{"compound": "orthorhombic SnAgNaCl4", "space_group": "Imma, #74", "method": "r2SCAN+rVV10", "electron density of states mass [m_e]": 1.3, "effective density of conduction states at 300 K [per cm³]": 3.7e+19, "distance to the next conduction band [eV]": 0.69, "hole mass [m_e]": 2.4, "hole density of states mass [m_e]": 5.8, "effective density of valence states at 300 K [per cm³]": 3.5e+20}
{"compound": "rhombohedral MgHPO3·6H2O", "space_group": "R3, #146", "method": "r2SCAN+rVV10", "electron density of states mass [m_e]": 0.80, "effective density of conduction states at 300 K [per cm³]": 1.8e+19, "distance to the next conduction band [eV]": 2.32, "hole density of states mass [m_e]": 18, "effective density of valence states at 300 K [per cm³]": 1.9e+21, "distance to the next valence band [eV]": 0.36}
{"compound": "(BBrCl2)(BCl3)", "space_group": "Pm", "method": "r2SCAN+rVV10", "electron density of states mass [m_e]": 3.3, "effective density of conduction states at 300 K [per cm³]": 1.5e+20, "distance to the next conduction band [eV]": 0.19, "hole mass [m_e]": 3.3, "hole density of states mass [m_e]": 9.0, "effective density of valence states at 300 K [per cm³]": 6.7e+20}
{"compound": "Ac2AgUS6", "space_group": "R3", "method": "r2SCAN+rVV10", "electron density of states mass [m_e]": 8.0, "effective density of conduction states at 300 K [per cm³]": 5.7e+20, "distance to the next conduction band of its spin [eV]": 0.05, "hole density of states mass [m_e]": 24, "effective density of valence states at 300 K [per cm³]": 2.9e+21, "distance to the next valence band of its spin [eV]": 0.15}
{"compound": "rhombohedral NpIn2CsBr6", "space_group": "R3, #146", "method": "r2SCAN+rVV10", "electron density of states mass [m_e]": 17, "effective density of conduction states at 300 K [per cm³]": 1.8e+21, "distance to the next conduction band of its spin [eV]": 0.09, "distance to the conduction bottom of the other spin [eV]": 0.66, "hole density of states mass [m_e]": 14, "effective density of valence states at 300 K [per cm³]": 1.4e+21}
{"compound": "tetragonal PbKCsCl4", "space_group": "I4mm, #107", "method": "r2SCAN+rVV10", "electron density of states mass [m_e]": 1.1, "effective density of conduction states at 300 K [per cm³]": 2.8e+19, "distance to the next conduction band [eV]": 0.00, "hole mass [m_e]": 0.44, "hole density of states mass [m_e]": 1.3, "effective density of valence states at 300 K [per cm³]": 3.6e+19}
{"compound": "monoclinic RhLiK3O4", "space_group": "C2/c, #15", "method": "DFT-r2SCAN", "electron density of states mass [m_e]": 23, "effective density of conduction states at 300 K [per cm³]": 2.7e+21, "distance to the next conduction band of its spin [eV]": 0.00, "hole mass [m_e]": 17, "hole density of states mass [m_e]": 13, "effective density of valence states at 300 K [per cm³]": 1.1e+21}
{"compound": "triclinic C5H11IN2OS", "space_group": "P-1, #2", "method": "r2SCAN+rVV10", "electron density of states mass [m_e]": 6.8, "effective density of conduction states at 300 K [per cm³]": 4.5e+20, "distance to the next conduction band [eV]": 0.19, "hole mass [m_e]": 7.6, "hole density of states mass [m_e]": 8.2, "effective density of valence states at 300 K [per cm³]": 5.9e+20}
{"compound": "monoclinic Pa2O3Br4", "space_group": "C2/m, #12", "method": "r2SCAN+rVV10", "electron density of states mass [m_e]": 20, "effective density of conduction states at 300 K [per cm³]": 2.3e+21, "distance to the next conduction band [eV]": 0.00, "hole mass [m_e]": 1.1, "hole density of states mass [m_e]": 1.8, "effective density of valence states at 300 K [per cm³]": 6.3e+19}
{"compound": "monoclinic Mg2YLiS4", "space_group": "P2/m, #10", "method": "DFT-r2SCAN", "electron density of states mass [m_e]": 0.83, "effective density of conduction states at 300 K [per cm³]": 1.9e+19, "distance to the next conduction band [eV]": 2.01, "hole mass [m_e]": 0.94, "hole density of states mass [m_e]": 1.2, "effective density of valence states at 300 K [per cm³]": 3.4e+19}
{"compound": "CsRbAu4P2", "space_group": "I-4m2", "method": "r2SCAN+rVV10", "electron density of states mass [m_e]": 0.62, "effective density of conduction states at 300 K [per cm³]": 1.2e+19, "distance to the next conduction band [eV]": 0.16, "hole mass [m_e]": 0.65, "hole density of states mass [m_e]": 1.9, "effective density of valence states at 300 K [per cm³]": 6.6e+19}
{"compound": "monoclinic AgNaRbH3", "space_group": "P2_1/m, #11", "method": "DFT-r2SCAN", "electron density of states mass [m_e]": 2.7, "effective density of conduction states at 300 K [per cm³]": 1.1e+20, "distance to the next conduction band [eV]": 0.79, "hole mass [m_e]": 1.4, "hole density of states mass [m_e]": 3.8, "effective density of valence states at 300 K [per cm³]": 1.9e+20}
{"compound": "monoclinic UAgBa2O6", "space_group": "C2/m, #12", "method": "DFT-r2SCAN", "electron density of states mass [m_e]": 12, "effective density of conduction states at 300 K [per cm³]": 1e+21, "distance to the next conduction band of its spin [eV]": 0.86, "hole mass [m_e]": 1.8, "hole density of states mass [m_e]": 4.9, "effective density of valence states at 300 K [per cm³]": 2.8e+20}
{"compound": "trigonal Nb4Mn6MgO18", "space_group": "P3, #143", "method": "r2SCAN+U", "electron density of states mass [m_e]": 6.0, "effective density of conduction states at 300 K [per cm³]": 3.7e+20, "distance to the next conduction band of its spin [eV]": 0.14, "distance to the conduction bottom of the other spin [eV]": 1.11, "hole mass [m_e]": 7.9, "hole density of states mass [m_e]": 5.1}
{"compound": "RbTbO2", "space_group": "R-3m", "method": "DFT-r2SCAN", "electron density of states mass [m_e]": 1.3, "effective density of conduction states at 300 K [per cm³]": 3.8e+19, "distance to the next conduction band [eV]": 2.49, "hole mass [m_e]": 2.2, "hole density of states mass [m_e]": 6.8, "effective density of valence states at 300 K [per cm³]": 4.4e+20}
{"compound": "hexagonal ZnBaOTe", "space_group": "P6_3mc, #186", "method": "r2SCAN+rVV10", "electron density of states mass [m_e]": 0.26, "effective density of conduction states at 300 K [per cm³]": 3.3e+18, "distance to the next conduction band [eV]": 0.14, "hole mass [m_e]": 0.66, "hole density of states mass [m_e]": 1.2, "effective density of valence states at 300 K [per cm³]": 3.4e+19}
{"compound": "Li2Pb2WO6", "space_group": "P-3", "method": "r2SCAN+rVV10", "electron density of states mass [m_e]": 1.2, "effective density of conduction states at 300 K [per cm³]": 3.4e+19, "distance to the next conduction band [eV]": 0.46, "hole mass [m_e]": 1.3, "hole density of states mass [m_e]": 1.2, "effective density of valence states at 300 K [per cm³]": 3.4e+19}
{"compound": "sodalite-type WAl6Ca4O16", "space_group": "I-43m, #217", "method": "DFT-r2SCAN", "electron density of states mass [m_e]": 0.57, "effective density of conduction states at 300 K [per cm³]": 1.1e+19, "distance to the next conduction band [eV]": 0.46, "hole mass [m_e]": 4.2, "hole density of states mass [m_e]": 4.1, "effective density of valence states at 300 K [per cm³]": 2.1e+20}
{"compound": "trigonal Sb3SeBr7", "space_group": "P3m1, #156", "method": "r2SCAN+rVV10", "electron density of states mass [m_e]": 0.64, "effective density of conduction states at 300 K [per cm³]": 1.3e+19, "distance to the next conduction band [eV]": 0.51, "hole mass [m_e]": 2.6, "hole density of states mass [m_e]": 8.0, "effective density of valence states at 300 K [per cm³]": 5.7e+20}
{"compound": "monoclinic LaSbF8", "space_group": "P2_1/m, #11", "method": "DFT-r2SCAN", "electron density of states mass [m_e]": 1.0, "effective density of conduction states at 300 K [per cm³]": 2.6e+19, "distance to the next conduction band [eV]": 0.58, "hole mass [m_e]": 23, "hole density of states mass [m_e]": 21, "effective density of valence states at 300 K [per cm³]": 2.5e+21}
{"compound": "tetragonal Zn2Na2KF7", "space_group": "I4/mmm, #139", "method": "DFT-r2SCAN", "electron density of states mass [m_e]": 0.51, "effective density of conduction states at 300 K [per cm³]": 9.2e+18, "distance to the next conduction band [eV]": 1.57, "hole mass [m_e]": 2.2, "hole density of states mass [m_e]": 7.6, "effective density of valence states at 300 K [per cm³]": 5.3e+20}
{"compound": "monoclinic C12H8Ag2N4", "space_group": "C2/c, #15", "method": "r2SCAN+rVV10", "electron density of states mass [m_e]": 6.7, "effective density of conduction states at 300 K [per cm³]": 4.4e+20, "distance to the next conduction band [eV]": 0.00, "hole mass [m_e]": 3.1, "hole density of states mass [m_e]": 2.8, "effective density of valence states at 300 K [per cm³]": 1.2e+20}
{"compound": "monoclinic AgCu(NH3)4(SCN)3", "space_group": "C2/m, #12", "method": "r2SCAN+rVV10", "electron density of states mass [m_e]": 16, "effective density of conduction states at 300 K [per cm³]": 1.6e+21, "distance to the next conduction band of its spin [eV]": 1.58, "hole mass [m_e]": 22, "hole density of states mass [m_e]": 12, "effective density of valence states at 300 K [per cm³]": 1e+21}
{"compound": "tetragonal Nb2CaK2O7", "space_group": "I4/mmm, #139", "method": "DFT-r2SCAN", "electron density of states mass [m_e]": 1.2, "effective density of conduction states at 300 K [per cm³]": 3.2e+19, "distance to the next conduction band [eV]": 0.08, "hole mass [m_e]": 3.7, "hole density of states mass [m_e]": 8.6, "effective density of valence states at 300 K [per cm³]": 6.4e+20}
{"compound": "cubic AmPaRa2O6", "space_group": "Fm-3m, #225", "method": "DFT-r2SCAN", "electron density of states mass [m_e]": 5.7, "effective density of conduction states at 300 K [per cm³]": 3.4e+20, "distance to the next conduction band of its spin [eV]": 0.83, "hole mass [m_e]": 18, "hole density of states mass [m_e]": 26, "effective density of valence states at 300 K [per cm³]": 3.3e+21}
{"compound": "monoclinic C6H6N2O", "space_group": "P2_1/c, #14", "method": "r2SCAN+rVV10", "electron density of states mass [m_e]": 9.1, "effective density of conduction states at 300 K [per cm³]": 6.9e+20, "distance to the next conduction band [eV]": 0.00, "hole mass [m_e]": 8.3, "hole density of states mass [m_e]": 8.8, "effective density of valence states at 300 K [per cm³]": 6.5e+20}
{"compound": "monoclinic CdAg2SiTeSe3", "space_group": "Cm, #8", "method": "r2SCAN+rVV10", "electron density of states mass [m_e]": 0.12, "effective density of conduction states at 300 K [per cm³]": 1.1e+18, "distance to the next conduction band [eV]": 1.45, "hole mass [m_e]": 0.82, "hole density of states mass [m_e]": 2.2, "effective density of valence states at 300 K [per cm³]": 8.2e+19}
{"compound": "orthorhombic NbRb5S4F2", "space_group": "Amm2, #38", "method": "r2SCAN+rVV10", "electron density of states mass [m_e]": 2.8, "effective density of conduction states at 300 K [per cm³]": 1.2e+20, "distance to the next conduction band [eV]": 0.00, "hole mass [m_e]": 6.8, "hole density of states mass [m_e]": 8.4, "effective density of valence states at 300 K [per cm³]": 6.1e+20}
{"compound": "monoclinic C18H12", "space_group": "C2/c, #15", "method": "r2SCAN+rVV10", "electron density of states mass [m_e]": 1.7, "effective density of conduction states at 300 K [per cm³]": 5.7e+19, "distance to the next conduction band [eV]": 0.08, "hole mass [m_e]": 2.5, "hole density of states mass [m_e]": 2.2, "effective density of valence states at 300 K [per cm³]": 8.4e+19}
{"compound": "rhombohedral RhLi8O6", "space_group": "R-3, #148", "method": "DFT-r2SCAN", "electron density of states mass [m_e]": 13, "effective density of conduction states at 300 K [per cm³]": 1.2e+21, "distance to the next conduction band of its spin [eV]": 2.05, "hole mass [m_e]": 4.5, "hole density of states mass [m_e]": 4.3, "effective density of valence states at 300 K [per cm³]": 2.2e+20}
{"compound": "Be2GeSiN4", "space_group": "I-4", "method": "DFT-r2SCAN", "electron density of states mass [m_e]": 0.65, "effective density of conduction states at 300 K [per cm³]": 1.3e+19, "distance to the next conduction band [eV]": 0.00, "hole mass [m_e]": 0.93, "hole density of states mass [m_e]": 2.7, "effective density of valence states at 300 K [per cm³]": 1.1e+20}
{"compound": "orthorhombic C2H7IN6", "space_group": "Pna2_1, #33", "method": "r2SCAN+rVV10", "electron density of states mass [m_e]": 12, "effective density of conduction states at 300 K [per cm³]": 1e+21, "distance to the next conduction band [eV]": 0.00, "hole mass [m_e]": 3.2, "hole density of states mass [m_e]": 7.1, "effective density of valence states at 300 K [per cm³]": 4.8e+20}